DFT results

formula  space group  case  theory  remark  result
trigonal Al2Cu  #164  (0001)-oriented surface, 6.2 Å film  optB88-vdW  doubtful  density of states within about 0.2 eV of the Fermi level 0.406 states/eV per atom
rhombohedral MoSeTe  #160  2D form, 3 layers  PBE+D3(BJ)  -  cleavage energy 0.7 J/m2
orthorhombic Ba5Sn3  #69  indium atom occupying a tin lattice site (8-fold site), 1 in 12  GGA-PBE  -  density of states within about 0.4 eV of the Fermi level 0.672 states/eV per atom
hexagonal CaFCl  #194  (11-20)-oriented surface, 3.9 Å film  PBE+D3(BJ)  -  calculated smallest direct gap 5.474 eV
CsCl-type MgRh  -  -  GGA-PBE  doubtful  density of states within about 0.2 eV of the Fermi level 0.642 states/eV per atom
TaNbAl6  C2/m  Ge substituting for Al (next to 8 Al, 1 Nb and 3 Ta), 1 in 18  revPBE  -  density of states within about 0.4 eV of the Fermi level 0.203 states/eV per atom
Ga2AlNP2  -  (010) surface slab, about 7 Å thick (on the ordered crystal's own axes)  PBE+D3(BJ)  -  ionization energy 5.5 eV
hexagonal BN  #187  sulfur atom occupying a nitrogen lattice site (site 2 of 2), 1 in 18  LDA  doubtful: it includes the strain energy of another functional's geometry  substitution energy 5.4 eV
Fe  -  (111) surface slab, about 7 Å thick, with Co for the outermost Fe  GGA-PBEsol  -  net moment 2.3 μB/atom
cubic Ba2Si  #225  (111)-oriented surface, 9.3 Å film  r²SCAN  -  electron affinity 1.6 eV
monoclinic CoAg2Cu  #12  -  GGA-PBEsol  -  shortest distance between two atoms 2.675 Å
orthorhombic Si3Ge2Sn  #44  -  GGA-PBE  -  shear modulus (Hill average) 46.50 GPa; Young's modulus (Hill average) 113.5 GPa; Poisson's ratio (Hill average) 0.220; Vickers hardness (empirical estimate) 7.021 GPa; longitudinal speed of sound in a polycrystal 5.663 km/s
HfZr2TiN4  P4/mmm  W substituting for Zr, 25% W  r²SCAN  -  lattice constant a 4.463 Å; lattice constant c 4.469 Å; mean distance from the doped site to its 6 nearest neighbours 2.231 Å; change in volume per atom -2.310 %
tetragonal InLiO  #123  neutral indium-on-lithium antisite, under -1.5% of biaxial strain in the (001) plane (on the ordered crystal's own axes), 24-atom cell  LDA  -  density of states within about 0.4 eV of the Fermi level 0.154 states/eV per atom
monoclinic Y2TaNbO8  #5  bromine atom occupying an oxygen lattice site (site 1 of 4), 1 in 16  GGA-PBEsol  -  substitution energy 5.5 eV
cubic NbNiSi  #216  (110)-oriented surface, 6.0 Å film  GGA-PBE  -  density of states within about 0.2 eV of the Fermi level 0.590 states/eV per atom